We ran SevenNet-0 (machine-learned potential) on SnLiRbCl6(11-20) surface (P312, #149) (6.5 Å film) and found that its E_surf is 0.07 J m-2. When Zn2Cd2KAs3(11-20) surface (R-3m, #166) (8.4 Å film) is calculated with r²SCAN, the E_surf is 0.47 J m-2. We ran HSE06 on NiHf4Si(101) surface (P4/mcc, #124) (6.0 Å film) (remark: doubtful: it includes the strain energy of another functional's geometry) and found that its E_surf is 2.08 J m-2. We ran SOGGA on AuIr2La3Mg3(10-10) surface (P-62m, #189) (19.6 Å film) (remark: doubtful: it includes the strain energy of another functional's geometry) and found that its E_surf is 1.07 J m-2. We ran SCAN on SrHN(100) surface (Cmcm, #63) (12.9 Å film) (remark: doubtful: it includes the strain energy of another functional's geometry) and found that its E_surf is 0.51 J m-2. We ran GGA-PBEsol on Cd4BeSSe4(11-20) surface (R3m, #160) (8.2 Å film) and found that its E_surf is 0.27 J m-2. When SnZr4PN2(11-20) surface (P-6m2, #187) (8.3 Å film) is calculated with HSE06 (remark: doubtful: it includes the strain energy of another functional's geometry), the E_surf is 1.75 J m-2. When YC(010) surface (C2/m, #12) (8.7 Å film) is calculated with SevenNet-l3i5 (machine-learned potential), the E_surf is 0.98 J m-2. We ran GGA-PBEsol on the (010) surface of Rb2PdPtO4 (Amm2) (9.7 Å film) and found that its E_surf is 0.17 J m-2. We ran HSE06 on the (11-20) surface of Gd2CCl (R-3m) (5.5 Å film) (remark: doubtful: it includes the strain energy of another functional's geometry) and found that its E_surf is 1.16 J m-2. When the (110) surface of Y3Co2Ni (P4/mmm) (4.7 Å film) is calculated with r²SCAN, the E_surf is 1.28 J m-2. We ran HSE06 on the (100) surface of TlF3 (Pnma) (8.8 Å film) (remark: doubtful: it includes the strain energy of another functional's geometry) and found that its E_surf is 0.77 J m-2. When ordered Ta0.5Nb0.5W3(010) surface (Imm2, #44) (4.5 Å film) is calculated with r2SCAN+SOC (remark: doubtful: it includes the strain energy of another functional's geometry), the E_surf is 3.25 J m-2. When W2VSi6(110) surface (I4/mmm, #139) (4.5 Å film) is calculated with r²SCAN, the E_surf is 2.28 J m-2. We ran HSEsol+SOC on the (110) surface of V2Ir3Al (P4/mmm) (3.9 Å film) (remark: doubtful: it includes the strain energy of another functional's geometry) and found that its E_surf is 3.14 J m-2. When Ga3Nb4Ta(101) surface (I4/mcm, #140) (4.5 Å film) is calculated with PET-OMAD-S (machine-learned potential), the E_surf is 2.11 J m-2.